Calculated properties

Rb2SiH6 (Fm-3m, No. 225)
functional: PET-MAD-S 1.6 (machine-learned potential)
lowest optical phonon at the zone centre (negative if imaginary): 91.44 cm⁻¹